Computed values

hydrogen-terminated Si(001) 2×1 surface, band of the bend of GeH bonded to Ge and two Si (4 modes per cell) at the reacting site before the step BH3(g) + H* → BH2* + H2(g) (at a surface Ge atom next to Ge), 2.4 nm² surface cell | r²SCAN+rVV10 | harmonic wavenumber (intensity-weighted mean) 570 cm-1 | harmonic wavenumber with D in place of H 407 cm-1
α-quartz SiO2 [P3221], interstitial H next to interstitial O, charge +1, C1 symmetry, local vibrational mode: the highest of 3, mainly a stretch of O-H | HSE06 at r²SCAN's lattice (remark: rough, as the stretch pulls hard on its neighbours) | harmonic wavenumber 3221 cm-1